| Formula | Space group | System | Theory | Remark | Result |
|---|---|---|---|---|---|
| BN (boron nitride) | - | B recoil, hexagonal BN structure, atom with 3 N neighbours, 192 atoms at 0 K, lattice from r2SCAN+rVV10, recoil direction [-0.54 -0.46 1 0.4] (43° from a bond), passing 0.8 Å from the B atom 5.0 Å along the path, one run with a 32.6 eV recoil | r2SCAN molecular dynamics | - | E_kin of the PKA at 2.33 fs 26.98 eV; E_kin of the PKA at 3.29 fs 23.71 eV; E_kin of the PKA at 4.83 fs 21.18 eV; E_kin of the PKA at 7.09 fs 18.49 eV; E_kin of the PKA at 10.13 fs 15.09 eV; E_kin of the PKA at 15.65 fs 11.47 eV |
| Si2N2O (disilicon dinitride oxide) | - | O recoil, sinoite phase, lattice parameters c < b < a, knock-on atom bound to 2 Si, supercell of 200 atoms at 0 K, launched with 18.8 eV in the [-0.18 0.26 1] direction, 61° from head-on toward a bonded neighbour, N atom 2.5 Å ahead and 1.3 Å off the launch line, single run | r2SCAN molecular dynamics | - | E_kin of the PKA at 27.48 fs 2.62 eV; E_kin of the PKA at 41.64 fs 0.64 eV; E_kin of the PKA at 63.57 fs 0.70 eV; E_kin of the PKA at 92.56 fs 0.47 eV; E_kin of the PKA at 139.1 fs 0.57 eV; E_kin of the PKA at 208.52 fs 0.14 eV |
| InGaAs2 (indium gallium arsenide) | - | Ga recoil, CuAu-ordered zinc blende, PKA bonded to 4 As, 144-atom supercell, 0 K, recoil ≈3° off [-1-1-1], 68° from the nearest bond direction, impact parameter 2.2 Å to the In atom 3.5 Å ahead, single trajectory at E_PKA = 7.57 eV | r2SCAN molecular dynamics | - | E_kin of the PKA at 58 fs 3.02 eV; E_kin of the PKA at 91.42 fs 1.09 eV; E_kin of the PKA at 135.01 fs 0.31 eV; E_kin of the PKA at 195.01 fs 0.13 eV; E_kin of the PKA at 292.51 fs 0.04 eV; E_kin of the PKA at 435.01 fs 0.00 eV |
| WS2 | - | recoiling W atom, 2H polytype, bonded to 6 S, 150-atom cell at 0 K, at r2SCAN+rVV10's lattice, kicked about 3° off the line of one of its bonds, away from that neighbour, 42° from pointing at a bonded neighbour, 47° from the c axis, on a line that passes 1.3 Å from the S atom 3.8 Å ahead, one trajectory after a recoil of 20.6 eV | r2SCAN molecular dynamics | - | E_kin of the PKA at 10.18 fs 17.71 eV; E_kin of the PKA at 12.79 fs 16.26 eV; E_kin of the PKA at 18.38 fs 13.04 eV; E_kin of the PKA at 27.92 fs 9.26 eV; E_kin of the PKA at 44.32 fs 6.92 eV; E_kin of the PKA at 61.82 fs 5.14 eV |
| WSe2 (tungsten diselenide) | - | Se recoil, 2H phase, W coordination 3, 150 atoms, 0 K, r2SCAN+rVV10 a and c, recoil ~3° from the direction of one bond, toward the neighbour, 3° from the nearest bond, polar angle 46° from c, impact parameter 0.1 Å relative to the W atom 2.5 Å ahead, one trajectory, recoil energy 35.7 eV | r2SCAN molecular dynamics | - | E_kin of the PKA at 6.09 fs 31.66 eV; E_kin of the PKA at 8.71 fs 25.05 eV; E_kin of the PKA at 13.79 fs 4.87 eV; E_kin of the PKA at 20.2 fs 2.77 eV; E_kin of the PKA at 27.2 fs 7.35 eV; E_kin of the PKA at 42.1 fs 7.61 eV |
| AlF3 | - | recoiling F atom, α-AlF3 structure, bonded to 2 Al, 176-atom cell at 0 K, kicked about 3° off the line of one of its bonds, towards that neighbour, 3° from pointing at a bonded neighbour, 124° from the c axis, on a line that passes 0.1 Å from the Al atom 1.8 Å ahead, one trajectory after a recoil of 56.3 eV | r2SCAN molecular dynamics | the pseudopotentials are a few % off in the closest collision | E_kin of the PKA at 2.83 fs 43.29 eV; E_kin of the PKA at 4.3 fs 14.19 eV; E_kin of the PKA at 6.13 fs 0.43 eV; E_kin of the PKA at 9.44 fs 3.28 eV; E_kin of the PKA at 13.42 fs 4.03 eV; E_kin of the PKA at 20.31 fs 5.02 eV |
| InGaZnO4 (IGZO) | - | O recoil, Ga/Zn-ordered layered cell with b shortest and c longest, coordinated by 3 In and 1 Zn, 182-atom cell, 0 K, kick tilted about 3° from [100], 60° off the closest bond direction, missing the In atom 3.9 Å downrange by 0.9 Å, one MD trajectory at 14.3 eV recoil energy | r2SCAN molecular dynamics | - | E_kin of the PKA at 28.7 fs 3.03 eV; E_kin of the PKA at 42.06 fs 1.37 eV; E_kin of the PKA at 61.83 fs 0.45 eV; E_kin of the PKA at 95.12 fs 0.05 eV; E_kin of the PKA at 140.12 fs 0.15 eV; E_kin of the PKA at 207.62 fs 0.34 eV |
| GaSb (gallium antimonide) | F-43m, No. 216 | Ga recoil, 144-atom simulation box at 0 K, individual trajectory at recoil energy 7.57 eV, 4 bonded Sb neighbours, impulse along [0.27 -0.77 1] at 48° to the direction towards one of them, Ga atom 4.2 Å forward along the recoil axis and 1.1 Å off it | r2SCAN molecular dynamics | - | E_kin of the PKA at 652.94 fs 0.02 eV |